First-principles data

GGA-PBEsol predicts that ScPtPdZn in No. 119 has a softest optical mode frequency at q = 0 (negative if unstable) of 107.2 1/cm, a 300 K lattice-scattering resistivity in the basal plane of 22.37 uOhm cm, an e-ph resistivity at 300 K (I ∥ c) of 4.030 uOhm cm, an electron-phonon interaction constant lambda of 0.189 and an electronic mean free path at T = 300 K of 15.21 nm.
HSE06 hybrid DFT gives PtAgCu2 in No. 99 (in the unit cell of NiAgCu2) an electronic DOS in a window of about ±0.2 eV centered on the Fermi energy of 0.239 states/eV per atom and a mean magnitude of the group velocity on the Fermi surface of 11.22 10⁵ m/s.
MACE-MPA-0 (machine-learned potential) predicts that TiPd2O6 in No. 162 has a C44 of 109.0 GPa, a Poisson's ratio from the Hill-averaged bulk and shear moduli of 0.310, a v_L (polycrystal) of 7.029 km s⁻¹, a shear sound speed (polycrystalline) of 3.685 km s⁻¹ and a Debye temperature from elastic constants of 555.7 K.
GGA-PBEsol predicts that SrLuZn2Si2 in P-3m1 (on the lattice of SrLaZn2Si2) has an electronic DOS in a window of about ±0.2 eV centered on the Fermi energy of 0.485 states/eV per atom, a free-carrier plasma energy averaged over all directions of 3.320 eV, a basal-plane Drude plasma energy ħω_p of 3.923 eV, an unscreened plasma frequency along c of 1.510 eV, a bulk resistivity × MFP, directional mean of 21.41 10⁻¹⁶ Ω m² and a resistivity–mean free path product in the basal plane of 16.06 10⁻¹⁶ Ω m².
PET-OMat-S (machine-learned potential) predicts that LiAlS2 in No. 194 has a formation energy from the elements of -1.06 eV per atom.
DFT-LDA predicts that YCuIn in C2/m has an electronic DOS in a window of about ±0.2 eV centered on the Fermi energy of 0.600 states/eV per atom.
DFT-LDA predicts that Li4Mg2ZnCdAs4 in I-42m has a hole conductivity effective mass (directional harmonic mean) of 0.182 mₑ and a frequency of the highest optical mode at Γ in the computed cell of 396.1 1/cm.
GGA-PBEsol predicts that LaTi2InC in No. 123 has a volume per atom of 19.2 Å³/atom.
HSE06 hybrid DFT predicts that Si3Sn in No. 221 has a theoretical band gap of 0.00 eV.
GGA-PBEsol predicts that AlGaN2 in No. 160 ((0001) in-plane biaxial strain of -0.8%) has a theoretical minimum direct band gap of 2.551 eV.
HISS gives Mg2PtSn in No. 194 a theoretical band gap of 0.00 eV.
HSE06 hybrid DFT gives TlInPBi in Cc a formation energy from the elements of 0.02 eV per atom.
r2SCAN meta-GGA predicts that W5Nb3 in No. 115 (in the unit cell of W5Mo3) has an intrinsic resistivity at 300 K of 40.9 uOhm cm.
GGA-PBEsol gives ZrAgAl2 in P4/mmm (remark: without LO-TO splitting) a highest Γ-point phonon frequency of 314 1/cm.
GGA-PBEsol predicts that AgCuAlGaTe4 in No. 82 (remark: doubtful: the gap is so narrow that the bands may be crossed or inverted) has a theoretical band gap of 0.11 eV.
SOGGA11 gives CaSe2 in I4/mcm a volume per atom of 24.3 Å³/atom.
GGA-PBEsol gives B5N2SbPAs in Cm an electronic DOS in a window of about ±0.4 eV centered on the Fermi energy of 0.067 states/eV per atom and a frequency of the highest optical mode at Γ in the computed cell of 970.1 1/cm.
r²SCAN+rVV10 gives SnBr2 in No. 12 ([100] axis strained uniaxially by -0.75%) (remark: without LO-TO splitting) a highest Γ-point phonon frequency of 166 1/cm.
GGA-PBEsol gives Mg2SnPbS2Se2 in Cm a softest optical mode frequency at q = 0 (negative if unstable) of 55.11 1/cm.
GGA-PBEsol gives rhombohedral PbZrO3 in No. 161 a G_Hill of 54.17 GPa, a polycrystalline Young's modulus (Hill) of 140.0 GPa, a C11 of 222.5 GPa, a C12 of 105.5 GPa, a C13 of 61.11 GPa and a C33 of 148.8 GPa.
GGA-PBEsol gives LaHf2Ni in P4/mmm a bulk modulus B of 84 GPa.
PET-OMAD-S (machine-learned potential) predicts that W4Si3Ge5 in No. 44 (external pressure of 5 GPa) has a volume per atom of 14.0 Å³/atom.
r2SCAN meta-GGA predicts that BaSnF6 in No. 225 has a static relative permittivity of 4.5.
r2SCAN meta-GGA gives NiCu2In4 in R-3m (+3% biaxial strain in the (0001) plane) an ε_zz (z normal to the (0001) plane) of -3.127 %.
r²SCAN+rVV10 gives Bi2STeSe in No. 10 a hole conductivity effective mass (directional harmonic mean) of 0.205 mₑ.
mBEEF predicts that Mg2OS in No. 59 has a volume per atom of 13.7 Å³/atom.
r2SCAN meta-GGA predicts that MoN2 in No. 194 ([1-100] axis strained uniaxially by +0.8%) has a volume per atom of 9.5 Å³/atom.
vdW-DF-cx gives ZnIn2Se4 in No. 160 a softest optical mode frequency at q = 0 (negative if unstable) of 18.09 1/cm.
GGA-PBEsol gives SnNBr in No. 129 a volume per atom of 20.1 Å³/atom.
SevenNet-l3i5 (machine-learned potential) predicts that CrB-type YGe in Cmcm has a volume per atom of 23.0 Å³/atom.
r²SCANh predicts that MgO in No. 156 has a theoretical band gap of 5.09 eV. As measured, MgO (rock-salt, Fm-3m) has a band gap of 8.0 eV (approximate value).
r²SCAN-L predicts that TiW3N4 in No. 187 has an electronic DOS in a window of about ±0.2 eV centered on the Fermi energy of 0.391 states/eV per atom.